Calculated properties

HSE06 run on cubic diamond (carbon), nitrogen–magnesium complex (N(C)–Mg(C)), charge +1, spin 1, about C3v symmetry, nucleus: C with 4 C at 1.49 to 1.56 Å, 1.49 Å from the atom with the most spin, mean of 6 alike finished: ¹³C hyperfine A-tensor eigenvalue closest to zero = -4.22 MHz, intermediate-magnitude principal value of the ¹³C hyperfine tensor = -7.72 MHz, principal ¹³C hyperfine coupling constant of largest magnitude = -8.73 MHz, core-polarization contribution to the ¹³C isotropic hyperfine coupling constant = -0.39 MHz
HSE06 run on 3C-carborundum, copper dopant on a silicon site, 3C polytype, charge -1, spin 1, about C3v symmetry, nucleus: C with 4 Si at 1.88 to 1.90 Å, 4.77 Å from the atom with the most spin, mean of 6 alike finished: ¹³C hyperfine A-tensor eigenvalue closest to zero = 4.92 MHz, intermediate-magnitude principal value of the ¹³C hyperfine tensor = 4.94 MHz, principal ¹³C hyperfine coupling constant of largest magnitude = 9.83 MHz, core-polarization contribution to the ¹³C isotropic hyperfine coupling constant = -1.61 MHz